Simulation summary

We ran DFT (PBEsol) on the (110) surface of Pd7SnP2 in Fmmm (5.9 Å film) and found that its electronic DOS in a window of about ±0.2 eV centered on the Fermi energy is 0.459 states/eV per atom.